First-principles data

harmonic transition-state theory on r2SCAN+rVV10//rev-vdW-DF2 predicts that *Ru(C₂H₅) → *Ru(CH₃CH) + *H over Ru(10-15) (remark: the same calculation in rev-vdW-DF2 missed its lab check on barriers) has a log10 k_fwd (s⁻¹) at 200 °C of 9.5, a log10 k_fwd (s⁻¹) at 300 °C of 10.1, a log10 k_fwd (s⁻¹) at 400 °C of 10.6 and a log10 of the backward rate constant in site⁻¹ s⁻¹ at 300 °C and unit coverages of 6.7.
r2SCAN+rVV10 predicts that AlH3(NMe3) adsorbed on α-cristobalite SiO2(101) with 4.9 single silanols per nm² (coverage 0.61 per nm², intact) has a shortest adsorbate-surface H···H contact (non-bonded) of 1.61 Å, a maximum change in Al–N bond length upon adsorption of -0.045 Å and a maximum change in Al–H bond length upon adsorption of 0.016 Å.